First-principles data

Within PBE0-D3(BJ)//ωB97X-D3(BJ), the gas-phase dissociative ionization e⁻ + CrO2(OiPr)2 → CrO(OiPr)2⁺ + O + 2 e⁻ (remark: not checked against measurements; the double hybrid and the other functionals disagree) is found to have a thermochemical threshold at 0 K of 12.23 eV.
an excess bromine atom in a-TaN (in one cell, at the most stable site, with nearby atoms Ta 2.55, N 2.81, N 2.84, N 2.86, Ta 2.86, Ta 2.92, Ta 3.00, Ta 3.06, Ta 3.14 Å away) was studied in DFT-r2SCAN (remark: a learned potential made the glass), where its Bader atomic charge q(Br) equals -0.65 e, its approximate partial volume of Br equals 13.7 Å3 and its maximum host-atom displacement d_max (found for nitrogen) equals 1.39 Å.